First-principles data

holmium diboride (space group P6/mmm)
functional: revTPSS
E_f: -0.67 eV atom⁻¹